Computed values

Calculations on the (011) face of Ti5C4N (space group Immm) (top layer N, then Ti) with r²SCAN yield a WF of 5.04 eV.
Calculations on the (001) face of HgAs2 (space group C2/m) (top layer As, then Hg) with r²SCAN+rVV10 yield a WF of 4.43 eV.
With HSE, we obtain for the Ge self-interstitial in Al2GeSe (space group I-42d) a (+/2+) defect level above the top of the valence band of 0.83 eV, a (+/2+) defect level below the bottom of the conduction band of 0.98 eV, a (0/+) defect level above the top of the valence band of 1.03 eV, a (0/+) defect level below the bottom of the conduction band of 0.78 eV, a (2−/0) defect level above the top of the valence band of 1.63 eV and a (2−/0) defect level below the bottom of the conduction band of 0.18 eV.
With r²SCAN+U, we obtain for the (010) face of Ni(BF4)F (space group C2/c) (top layer 2 F, then B, from the bulk band edges) an E_vac − E_CBM of 4.44 eV.